Computed values

| Formula | Symmetry | Method | Formation energy [eV per atom] | measured |
|---|---|---|---|---|
| Mn2LaP2 | I4/mmm, no. 139 | r2SCAN | -1.05 | - |
| Pb4Tl2Cs3 | Immm, no. 71 | r2SCAN | -0.26 | - |
| Tc2ZnSi3 | C2 | r2SCAN | -0.43 | - |
| CoBSe3 | C2/m, no. 12 | r2SCAN+rVV10 | -0.15 | - |
| Pt3Ge5 | Pmn21 | r2SCAN | -0.36 | - |
| Sr2LaSbO6 | P21/c | r2SCAN | -2.85 | - |
| RuCoLaCaO6 | P21, no. 4 | r2SCAN+U | -2.42 | - |
| TiGdO3 | Cmcm, no. 63 | r2SCAN+U | -3.53 | - |
| V2Ti2C7S8 | P3, no. 143 | r2SCAN | -0.78 | - |
| Al4SiO8 | P21/c | HSE06 | -3.00 | - |
| NaBC2O6 | C2, no. 5 | r2SCAN | -1.82 | - |
| Zr2SiN4 | P-4m2, no. 115 | r2SCAN | -1.47 | - |
| Fe2CuTlSe2S2 | I-4m2, no. 119 | r2SCAN | -0.44 | - |
| Fe2SeS2 | Pmmn, no. 59 | r2SCAN+rVV10 | -0.40 | - |
| Li3CoPt4 | I4/mmm | r2SCAN | -0.46 | - |
| MoGa2As4 | I-4 | r2SCAN | 0.10 | - |
| RuCu2O5 | P1, no. 1 | r2SCAN | -0.80 | - |
| MgSc3Si | P4/nmm, no. 129 | r2SCAN | -0.30 | - |
| hafnium dioxide (HfO2) | P321, no. 150 | r2SCAN | -3.73 | HfO2 (phase not stated): formation enthalpy -271.5 kcal/mol, or -3.924 eV/atom (298 K) |
| NbSeF2 | P-1 | r2SCAN+rVV10 | -2.40 | - |
| silver orthovanadate (Ag3VO4) | P212121, no. 19 | HSEsol | -1.10 | - |
| Fe6BaAs4O20 | Pm, no. 6 | r2SCAN+U | -1.59 | - |
| Rh2Ni2O5 | P-3, no. 147 | r2SCAN+U | -1.02 | - |
| Si2Sb2Te | P2/c, no. 13 | r2SCAN+rVV10 | 0.03 | - |